First-principles data

bare Ru(0001), reaction [C7H5O]* + HfCl4 → Cl* + [C7H5O]HfCl3* at a full inhibitor layer of benzaldehyde (bound by benzaldehyde → C7H5O* + ½ H2; 2.5 per nm²), 1.57 nm² cell
functional: rev-vdW-DF2//r2SCAN+rVV10
remark: not checked against measurements
reaction energy (from the separated reactants to the adsorbed products): -1.02 eV